Simulation summary

formula, symmetry, system, expt., theory, remark, result
BaAu2AlSn, P4/nmm, -, -, HSE06, -, electronic DOS in a window of about ±0.4 eV centered on the Fermi energy 0.392 states/eV per atom
LiBa5Nb4O15, R-3m, "F substitutional on O (F(O)) (site 1 of 3), 1 in every 15 substituted", -, SevenNet-0 (machine-learned potential), -, substitution energy 0.3 eV
Ga4NPAs2, Pmm2, "O substitutional on N (O(N)), 1 in every 4 substituted", -, HSE06, -, electronic DOS in a window of about ±0.4 eV centered on the Fermi energy 0.080 states/eV per atom
Sr3BiS4 (100) surface, I4/mmm, 12.0 Å slab, -, HSE06, -, calculated band gap 0.0 eV
NiCo2Se4, C2/m, -, -, PBEsol+DMFT, -, long-time d-shell moment in the paramagnet (maximum over sites) 0.208 μ_B; largest unscreened (instantaneous) d-shell local moment 1.369 μ_B; quasiparticle mass enhancement 1.396
NiHfAs2 (100) surface, P4/nmm, 3.8 Å slab, -, r²SCAN, -, ⟨d_NN⟩ 2.404 Å; distance between the top and bottom atomic planes of the slab 3.115 Å; min. internuclear distance 2.228 Å
HfPdCu, -, "(110)-cut slab, approximately 7 Å thick, with Zn on the outermost Cu sites", -, LDA, -, calculated band gap 0.0 eV
elemental silicon, P2_1/m, "neutral vacancy (V(Si)) (site 3 of 9), supercell of 36 atoms", "undoped Si (diamond, Fd-3m): band gap 1.14 eV (298 K)", LDA, "doubtful: the cell, or its vacuum, may be too small for this result", calculated maximum bandgap in the neighbourhood of the Fermi energy 0.604 eV; calculated highest occupied to lowest unoccupied eigenvalue gap 0.604 eV